Computed values

Crystal & Symmetry & Method & Remark & Energy of formation [eV per atom] & lab value \\
\hline
MgZn$_{4}$SeTe$_{4}$ & R3m & DFT (LDA) & - & -0.4 & - \\
Re$_{3}$S$_{5}$Te & Cm & BEEF-vdW & - & -0.2 & - \\
BaCuSi$_{2}$P$_{3}$ & P2$_{1}$/m & DFT-PBEsol & - & -0.5 & - \\
thorium(IV) nitride & R$\bar{3}$m & PET-OMat-S (machine-learned potential) & - & -1.7 & formation enthalpy = -1315 kJ/mol, or -1.947 eV/atom (298 K) \\
WPd$_{2}$ & I4/mmm & optB86b-vdW & doubtful: it includes the strain energy of another functional's geometry & 0.1 & - \\
HfTi$_{2}$PtS$_{8}$ & C2/m & vdW-DF-cx & doubtful: it includes the strain energy of another functional's geometry & -1.2 & - \\
LiFeO6Cl & P312 & DFT-HSE06 & - & -0.3 & - \\
BeZn$_{2}$S$_{3}$ & R3m & DFT-PBEsol & - & -0.9 & - \\
Ca$_{5}$MgS$_{6}$ & C2/m & SevenNet-0 (machine-learned potential) & - & -2.0 & - \\
MgCdVO$_{4}$ & Cm & DFT-r2SCAN & - & -2.2 & - \\
MgHg$_{7}$SSe$_{7}$ & P3m1 & PET-MAD-S 1.6+D3(BJ) (machine-learned potential) & - & -0.4 & - \\
Na2SrSbF & P4/mmm & DFT (LDA) & - & -1.7 & - \\